DFT results

- Sn2Co2Ti in Pmmn: DFT-r2SCAN mean Bader basin volume (Ti) 10.6 Å³, mean Bader basin volume (Co) 15.0 Å³, mean Bader basin volume (Sn) 20.7 Å³
- AlBa3Se4Cl in Pnma: r2SCAN+rVV10 electron mass (along b) 0.86 m_e, electron mass (along a) 0.88 m_e, electron mass (along c) 1.1 m_e
- Ga6Pd7Zr4 in Im-3m: DFT-r2SCAN electrons per atom (filled shells, Ga 4p) 2.3, band centre from the Fermi level (filled shells, Ga 4p) -3.15 eV
- Pt4CoFe3 in Pmma: DFT-r2SCAN states at the Fermi level 0.62 per eV per atom